First-principles data

Compound  Symmetry  Case  Theory  Result
PrRhSi2 (001)  Cmcm, orthorhombic  PrRhSi2 termination above PrRhSi2  r²SCAN  outward relaxation of surface Pr atoms relative to the slab center -0.07 Å; outward relaxation of surface Rh atoms relative to the slab center 0.04 Å
Mg3MoN4  Pmn21, orthorhombic  small hole polaron  r²SCAN  trapping energy E_trap 0.11 eV; level position above the VBM 0.48 eV; lattice distortion energy 0.37 eV